Calculated properties

r²SCAN run on LaY2O4I (space group P4/mmm) finished: density = 5.491 g/cm³, mean distance to the nearest neighbour = 2.418 Å, lattice constant a = 4.023 Å, lattice constant c = 9.483 Å, mean distance from the Y site to its 4 nearest neighbours = 2.187 Å
r²SCAN run on Zr5In3 (space group Cmmm, #65) finished: density = 7.461 g/cm³, mean distance to the nearest neighbour = 3.120 Å, lattice constant a = 8.912 Å, lattice constant b = 8.941 Å, lattice constant c = 4.472 Å, mean distance from the Zr site to its 12 nearest neighbours = 3.155 Å
r²SCAN run on V3MoSi2 (space group Fmm2, #42) finished: density = 6.270 g/cm³, mean distance to the nearest neighbour = 2.468 Å, lattice constant a = 4.861 Å, lattice constant b = 8.168 Å, lattice constant c = 8.137 Å, mean distance from the V site to its 15 nearest neighbours = 2.844 Å
r²SCAN run on Ag6Zn (space group C2/m, #12) finished: density = 10.05 g/cm³, mean distance to the nearest neighbour = 2.838 Å, lattice constant a = 9.090 Å, lattice constant b = 4.094 Å, lattice constant c = 6.385 Å, β of the conventional cell = 97.59 °
r²SCAN run on Ni8Ga (space group I4/mmm, #139) finished: density = 9.252 g/cm³, mean distance to the nearest neighbour = 2.453 Å, lattice constant a = 7.422 Å, lattice constant c = 3.514 Å, mean distance from the Ni site to its 12 nearest neighbours = 2.476 Å
PBEsol run on Ga4P2AsSb (space group Pmm2) finished: density = 4.919 g/cm³, mean distance to the nearest neighbour = 2.421 Å, lattice constant a = 4.004 Å, lattice constant b = 8.013 Å, lattice constant c = 5.656 Å, mean distance from the Ga site to its 4 nearest neighbours = 2.454 Å
r²SCAN run on ScAu2Sn (space group I4/mmm, #139) finished: density = 11.81 g/cm³, mean distance to the nearest neighbour = 2.943 Å, lattice constant a = 4.741 Å, lattice constant c = 6.976 Å, mean distance from the Au site to its 12 nearest neighbours = 3.079 Å
r²SCAN run on TaSi5C6 (space group P3m1, #156) finished: density = 4.958 g/cm³, mean distance to the nearest neighbour = 1.908 Å, lattice constant a = 3.120 Å, lattice constant c = 15.63 Å, mean distance from the Ta site to its 4 nearest neighbours = 2.065 Å
r²SCAN run on CrSi2-type niobium digermanide finished: density = 8.155 g/cm³, mean distance to the nearest neighbour = 2.669 Å, lattice constant a = 4.980 Å, lattice constant c = 6.774 Å, mean distance from the Nb site to its 10 nearest neighbours = 2.799 Å; vs experiment: density 8.2 g/cm³ (CrSi2 type, x-ray density), a = 4.943 Å (CrSi2 type)
r²SCAN run on Fr2AuScBr2Cl4 (space group I4/mmm, #139) finished: density = 4.966 g/cm³, mean distance to the nearest neighbour = 2.732 Å, lattice constant a = 7.978 Å, lattice constant c = 10.40 Å, mean distance from the Au site to its 6 nearest neighbours = 2.943 Å
rVV10 run on Mg3Cd2ZnO6 (space group Amm2, #38) finished: density = 4.905 g/cm³, mean distance to the nearest neighbour = 2.051 Å, lattice constant a = 4.532 Å, lattice constant b = 3.571 Å, lattice constant c = 19.21 Å, mean distance from the Cd site to its 4 nearest neighbours = 2.276 Å
r²SCAN run on W2NiAl3 (space group R-3m) finished: density = 10.32 g/cm³, mean distance to the nearest neighbour = 2.503 Å, lattice constant a = 4.990 Å, lattice constant c = 11.36 Å, mean distance from the W site to its 16 nearest neighbours = 2.889 Å